Calculated properties

HISS gives the Si vacancy neighboring the Si vacancy (V(Si)–V(Si)) in 4H-silicon carbide (both on k sites of Si, spin moment 3 μB in charge state -1 and 4 μB in charge state -2) (remark: the same atoms are lower as another defect; the spin is unsure; the pair isn't bound at some charges; this method missed its lab check) an ε(2−/−) − E_v of 2.09 eV and an E_c − ε(2−/−) of 1.60 eV.
HSE06 gives Si replacing Hf (Si(Hf)) in monoclinic hafnium oxide (P2_1/c, No. 14) (remark: the host's gap may be too narrow) an acceptor ionization energy (−/0) of 4.70 eV, an E_c − ε(−/0) of 0.99 eV, an ε(2−/−) − E_v of 5.02 eV and an E_c − ε(2−/−) of 0.67 eV.